- O vacancy near the interface of SiO₂ on Si-strained Si₀.₇₅Ge₀.₂₅(001), 5.7 Å into the amorphous SiO2 from interface 1, total charge 0, reaction: Si-Si + HCl → Si-Cl + H-Si: DFT (r2SCAN) (remark: one path at one site in one model; an end point may not be fully relaxed; may include a change elsewhere in the stack; not checked against measurements) energy of the final state with respect to the neutral site plus free HCl -1.31 eV
- diamond (space group Fd-3m) doped with 0.781 at.% substitutional tellurium on carbon sites (1.4×10²¹ atoms/cm³), non-SOC calculation, ordered array of charge-neutral dopants, undoped r2SCAN cell parameters, dopant point group 3m: TASK on r2SCAN geometries (remark: not checked against measurements; another form is close in energy, and other methods may prefer it; the conduction band edge is ill-defined) doping-induced energy shift of the bottom level of the split CB edge manifold -0.717 eV, spectral weight of the lowest CBM-derived level 24 %, conduction band edge shift ΔEc on doping (second-lowest split level) -0.078 eV, spectral weight carried by the second-lowest level arising from the conduction-band-edge splitting 50 %, change in energy on doping of the third-lowest component of the split conduction band edge 0.197 eV, spectral weight of the third-lowest level into which the conduction band edge splits 20 %
- F on O's site in amorphous Ga-Zn oxide (Ga:Zn = 2:1), mean over 7 sites with 2 Ga + 1 Zn around the replaced O: hybrid DFT (HSE06) (remark: a learned potential made the glass; not checked against measurements) Fermi level, counted upwards from the conduction band minimum, at which the ion takes two electrons and parts into a neutral O vacancy and a distant ion (charge +1) 0.06 eV
- hydroxylated rutile-SnO₂(110) carrying 4.7 terminal OH nm⁻² and 4.7 bridging OH nm⁻², reaction O-H* + AlMe3 → O-AlMe2* + CH4 (first ligand exchange), A = 1.29 nm² per surface cell: r2SCAN+rVV10 (remark: not checked against measurements; other bonds change too; sensitive to the slab's thickness) E_ads before reaction (negative = bound) -1.35 eV, energy of reaction between isolated reactants and isolated products -3.00 eV, reaction energy ΔE, separated reactants → adsorbed products (before desorption) -3.20 eV, desorption energy of the gaseous product 0.20 eV
- reaction Al(C₂H₅)₃* → Al(C₂H₅)₂* + C₂H₅* on the Al/Rh termination of RhAl(110) precovered by F at 9.9 per nm², in-plane cell area 1.01 nm²: RPBE//rev-vdW-DF2 (remark: the surface itself rearranges; the layer rearranges into a lower form than its reference; it may split as it lands; the layer has a lower arrangement that the search missed; counts from the reactant's rearranged layer; the top may be too high, as its layer is in a higher form than the reactant's; the search may have missed a lower arrangement of the layer; may include a further rebuilding of the surface) activation energy (Ea) relative to the adsorbed reactant state 0.10 eV
- amorphous indium tungsten zinc oxide (In:W:Zn = 3:1:2 in atomic ratio) with interstitial hydrogen, charge -1, H coordinated by In at 1.78 Å and Zn at 2.08 Å, nearest-neighbour O of H at 2.61 Å: DFT (r2SCAN) (remark: a learned potential made the glass; this method's wavenumbers just missed their lab check) frequency of the highest harmonic H mode 1581 1/cm, Bader atomic charge of H -0.42 e
- Be segregant at the Σ3 (112)[1-10] STGB in bcc Mo, A = 0.73 nm² per solute: DFT (r2SCAN) (remark: not checked against measurements) surface segregation energy from a substitutional site in bulk Mo, solute at its most stable site on either fracture surface (negative if bound) -0.99 eV
- ordered Mg₀.₁₂₅Zn₀.₈₇₅Se (F-43m), substitutional O impurity at the Se site, ordered alloy, 16e site, 3 Zn + 1 Mg neighbours at a mean 2.47 Å, most favourable growth conditions, Δμ_O = -3.04 eV and Δμ_Se = -0.04 eV relative to the elements: r2SCAN with HSE06 band edges (remark: not checked against measurements) formation energy at the VBM for charge state 0 2.02 eV, formation energy with the Fermi level at midgap 2.02 eV
- aqueous conversion of [Al(C2H4NO2)(H2O)4]²⁺ (octahedral, singlet, ligand bound by 1 amine N and 1 carboxyl O) to [Al(C2H5NO2)(OH)(H2O)3]²⁺ (trigonal bipyramidal, singlet, ligand bound by 1 carboxyl O, protonated at amine N), balanced by liquid water; ligand, in any protonation state: glycinate: r2SCAN-D4/SMD//B3LYP-D4 with no outer waters (remark: not checked against measurements) Gibbs energy change under standard-state conditions at 25 °C 16.0 kJ mol⁻¹
- O-deficient site (V_O) with added N close to the a-Al₂O₃/a-InGaZnO₄ interface, 1.2 Å into the a-Al₂O₃ from interface 1: hybrid DFT (HSE06) (remark: one site in one model; shallow levels aren't counted; the passivant doesn't stay bonded at the defect; includes a wider rearrangement of the stack; a more oxidized form may be more stable; its depth differs with its charge) equilibrium trap charge state with EF at Ev of a-InGaZnO₄ 5 e
- galena (PbS) (Fm-3m), Zr on Pb's site: r2SCAN+rVV10 with HSE06 band edges + a hydrogenic model with r2SCAN's band mass (remark: spin-orbit coupling matters here, and is left out; less sure for a partly filled d or f shell; this method missed its lab check) double donor level (2+/1+) above Ev 0.80 eV, double donor level (2+/1+) below Ec 0.00 eV, donor level (1+/0) above Ev 0.80 eV, donor level (1+/0) below Ec 0.00 eV
- (0001) surface of GaN with an F : top-Ga ratio of 3 : 4, etch step *GaF + *N + HF(g) + H2O(g) → *GaF-F + *N-H + H2O(g), where F is shared with Ga (HF splitting its H-F bond over GaF and N, with H2O as the proton's relay), starting geometry around one N atom: N-Ga bonds of 1.95, 1.97, 1.98 and 1.99 Å, in a cell of 1.05 nm²: r2SCAN+rVV10 (remark: not checked against measurements; other bonds change too; the polar slab has an unscreened field) co-adsorption energy of both molecules before reaction (negative if bound) -3.34 eV